Computed values

Calculations on IrBe (Pm-3m) with GGA-PBE yield an enthalpy of formation of -0.6 eV per atom.
With r²SCAN, we obtain for Ba2Ni2Ga3Al (Cm) an enthalpy of formation of -0.5 eV per atom.
Calculations on MgMo4B4 (P-4m2) with r2SCAN+rVV10 yield an enthalpy of formation of -0.5 eV per atom.
With r²SCAN, we obtain for LiLu2Os (Fm-3m) an enthalpy of formation of -0.3 eV per atom.